With rev-vdW-DF2, we obtain for C₂H₂ on Ru(0001) bearing a (2×2) quarter layer of O at hcp sites (coverage 0.99 per nm², intact) (remark: not checked against measurements) an adsorption energy (negative if bound) of -2.62 eV.

With ωB97M-V//r²SCAN+rVV10, we obtain for HF adsorbed on hydroxylated monoclinic ZrO2(-111), with 2.3 terminal OH, 2.3 bridging OH and 2.3 H2O per nm² (coverage 0.75 per nm², intact) (remark: not checked against measurements; at best metastable, as a reacted form is lower in r2SCAN+rVV10) an adsorption energy (negative if bound) of -0.73 eV.

With optB88-vdW//rev-vdW-DF2, we obtain for Br/C54-TiSi₂(111) (Si-terminated, 17.6 preadsorbed Si/nm²) (1.36 nm² cell) (remark: the same calculation in rev-vdW-DF2 missed its lab check on clean surfaces; the surface itself rearranges; the layer rearranges into a lower form than its reference; the layer has a lower arrangement that the search missed; the search may have missed a lower arrangement of the layer) an adsorption energy (negative if bound) of -3.55 eV and a change in adsorption energy from the clean surface (positive if weaker) of -0.71 eV.

With r²SCAN+rVV10, we obtain for SiHCl₃/a-SiO₂ with 4.1 surface OH groups per nm² (coverage 0.69 per nm², intact) (remark: this method missed its lab check; one small patch, and a learned potential made the glass; the surface is metastable, as it has a lower form) an adsorption energy (negative if bound) of -0.63 eV.

With HSE06-D3//r²SCAN+rVV10, we obtain for TiCl4 adsorbed on bare amorphous Al2O3 (coverage 0.90 per nm², intact) (remark: not checked against measurements; one small patch, and a learned potential made the glass; at best metastable, as a reacted form is lower in r2SCAN+rVV10) an adsorption energy (negative if bound) of -2.68 eV.

With RPA@PBEsol//r²SCAN+rVV10, we obtain for pyridine adsorbed on hydroxylated monoclinic HfO2(-111), with 2.3 terminal OH and 2.3 bridging OH per nm² (coverage 0.76 per nm², intact) (remark: not checked against measurements) an adsorption energy (negative if bound) of -1.35 eV.

Calculations on MeCHO adsorbed on bare Co(0001) (coverage 1.19 per nm², intact) with vdW-DF2 (remark: the same calculation in r2SCAN+rVV10 missed its lab check) yield an adsorption energy (negative if bound) of -0.38 eV.

Calculations on Ta(NMe2)5 adsorbed on Si(110), with one H on each top Si atom (coverage 0.80 per nm², intact) with RPBE-D3//r²SCAN+rVV10 (remark: not checked against measurements) yield an adsorption energy (negative if bound) of -0.64 eV.

With rev-vdW-DF2//r²SCAN+rVV10, we obtain for EtSH adsorbed on diamond(100)-(2×1), with one H on each dimer atom (coverage 0.99 per nm², intact) (remark: not checked against measurements) an adsorption energy (negative if bound) of -0.29 eV.

Calculations on B₂H₆ adsorbed on β-Si₃N₄(0001) carrying 6.0 F atoms and 6.0 NH groups per square nanometre (coverage 0.67 per nm², intact) with r²SCAN+rVV10 (remark: not checked against measurements) yield an adsorption energy (negative if bound) of -0.29 eV.

Calculations on CH3CHNCH3 adsorbed on Al-terminated θ-CuAl2(001) with RPBE//rev-vdW-DF2 (remark: the same calculation in rev-vdW-DF2 missed its lab check) yield an adsorption energy (negative if bound) of -1.15 eV and a formation energy (against CH4(g), NH3(g) and H2(g)) of 2.65 eV.

With r²SCAN+rVV10, we obtain for atomic Cl adsorbed on Cu(100), with half a layer of Cl in fourfold hollows (c(2×2)) (coverage 0.99 per nm²) (remark: not checked against measurements) an adsorption energy (negative if bound) of -1.71 eV and an adsorption energy (against half a free Cl2 molecule) of -0.40 eV.

Calculations on SiCl₄ adsorbed on single-layer WSe₂ without a substrate (coverage 0.66 per nm², intact) with rev-vdW-DF2//r²SCAN+rVV10 (remark: not checked against measurements) yield an adsorption energy (negative if bound) of -0.35 eV.

With r²SCAN+rVV10, we obtain for InMe3 adsorbed on hydroxylated bixbyite In2O3(111), with 3.4 bridging OH per nm² (coverage 0.56 per nm², intact) (remark: not checked against measurements; at best metastable, as a reacted form is lower in r2SCAN+rVV10) an adsorption energy (negative if bound) of -1.56 eV.

Calculations on AsH3 adsorbed on fluorinated β-Ga2O3(010), with 2.9 terminal F and 8.7 bridging F per nm² (coverage 0.73 per nm², intact) with HSE06-D3//r²SCAN+rVV10 (remark: not checked against measurements; the surface is metastable, as it has a lower form; a bond of the surface opens) yield an adsorption energy (negative if bound) of -1.30 eV.

With rev-vdW-DF2//r²SCAN+rVV10, we obtain for SiCl₄ on Si₀.₅Ge₀.₅(100)-(2×1):H, one H on every dimer atom (coverage 0.82 per nm², intact) (remark: not checked against measurements; one random arrangement of the alloy) an adsorption energy (negative if bound) of -0.30 eV.